First-principles data

crystal	case	functional	remark	initial-state In 1s binding-energy shift (relative to its element's mean in the defect-free film) [eV]	initial-state In 1s binding-energy shift (relative to the same atom without the defect) [eV]
a-InGaZnO4 (low density, 4.75 g/cc)	In atom (with a share of the trapped electrons; neighbours O at 2.06, 2.13 and 2.22 Å; nearest metal Zn at 2.92 Å; 5.11 Å from the defect) at interstitial H (charge -1; as a hydroxyl; nearest metals Zn at 2.3 Å, In at 2.6 Å, In at 2.7 Å, In at 2.8 Å and Ga at 2.9 Å)	r²SCAN	not checked against measurements; a learned potential made the glass; metals trap two of the electrons, and in HSE06 such forms are almost never as stable as charge +1; includes a lasting rearrangement of the glass; without the cell's charged background, about 0.2 eV higher per unit of positive charge; with the core hole its sign may differ	0.20	-0.38